DFT results

As₃Ga₃In₂N₃Sb [P31m] by MACE-MPA-0 (machine-learned potential) (remark: without LO-TO splitting) → top optical phonon 564 cm-1
Bi₃SbSi₂Zn₂ [C2] by PBEsol (remark: without LO-TO splitting) → top optical phonon 311 cm-1
CuPdSrZn [R3m] by PBEsol (remark: without LO-TO splitting) → top optical phonon 223 cm-1
C₂₀H₈Cl₄N₂ [P2₁/c] by rVV10 (remark: without LO-TO splitting) → top optical phonon 3138 cm-1
BaAuP [I-4m2] by r²SCAN (remark: without LO-TO splitting) → top optical phonon 293 cm-1
CGaTi₂ [R3m] by PBEsol (remark: without LO-TO splitting) → top optical phonon 669 cm-1
As₂Mg₂MnO₈ [P1̄] by PET-OMat-S (machine-learned potential) (remark: without LO-TO splitting) → top optical phonon 826 cm-1
AgMgPdZr [F4̄3m] by PET-OMat-S (machine-learned potential) (remark: without LO-TO splitting) → top optical phonon 233 cm-1
Sr2SiO4 [I4/mmm] by rigid-ion Morse (force field) (remark: without LO-TO splitting) → top optical phonon 798 cm-1
Au₅FePdPt [Pmm2] by EAM (force field) (remark: not the ground state; without LO-TO splitting) → top optical phonon 182 cm-1
Cr₅V [Cmmm] by PET-OMat-S (machine-learned potential) (remark: without LO-TO splitting) → top optical phonon 339 cm-1
B2 CoFe [Pm-3m] by PBEsol (remark: without LO-TO splitting) → top optical phonon 258 cm-1
RbTaBr6 [R-3m] by PBEsol (remark: without LO-TO splitting) → top optical phonon 228 cm-1
ordered Sn₀.₂Ge₀.₈Se [Immm] by PET-MAD-S 1.6 (machine-learned potential) (remark: without LO-TO splitting) → top optical phonon 175 cm-1
Al₄As₄TeZn [R3m] by PBEsol (remark: without LO-TO splitting) → top optical phonon 365 cm-1
CoNi₄Pt₅ [P4/mmm] by EAM (force field) (remark: without LO-TO splitting) → top optical phonon 245 cm-1
HgSeSi [P3m1] by LDA (remark: without LO-TO splitting) → top optical phonon 304 cm-1
AsBrSr₂ [R3̄m] by SevenNet-l3i5 (machine-learned potential) (remark: without LO-TO splitting) → top optical phonon 149 cm-1
Ge₃HfSe₁₂Sn₂ [P1] by MACE-MPA-0 (machine-learned potential) (remark: without LO-TO splitting) → top optical phonon 263 cm-1
Zn4Hg2S5Se [P3m1] by Stillinger-Weber (force field) (remark: without LO-TO splitting) → top optical phonon 457 cm-1
C7H9NO2S [P1] by rVV10 (remark: doubtful: the cell isn't fully relaxed; without LO-TO splitting) → top optical phonon 3395 cm-1
Sr2CuFeO3Se [P4/nmm] by PET-OMat-S (machine-learned potential) (remark: without LO-TO splitting) → top optical phonon 613 cm-1
Al₃Cu₂Y [P6/mmm] by PBEsol (remark: without LO-TO splitting) → top optical phonon 472 cm-1
H₇N₃O₂Sn₂ [P1̄] by SevenNet-l3i5+D3(BJ) (machine-learned potential) (remark: without LO-TO splitting) → top optical phonon 3369 cm-1